Computed values

hybrid DFT (HSE06) gives the Mg-N pair (Mg_Si–N_C) in 4H-silicon carbide in P6_3mc, No. 186 (4H polytype, charge +1, spin 1, on the hexagonal site of C and the quasi-cubic site of Si, about Cs symmetry, nucleus: C with 3 Si at 1.85 to 1.86 Å and 1 Mg at 2.14 Å, 3.4 Å from the atom with the most spin) a ¹³C isotropic hyperfine parameter a_iso of 19.4 MHz, an axial component b of the carbon-13 hyperfine tensor (A∥ = a + 2b) of 16.6 MHz, a Voronoi spin population of the atom of 0.352 electrons, a PAW-sphere s spin population of the atom of 0.012 electrons and a l = 1 component of the spin population in the atom's PAW sphere of 0.192 electrons.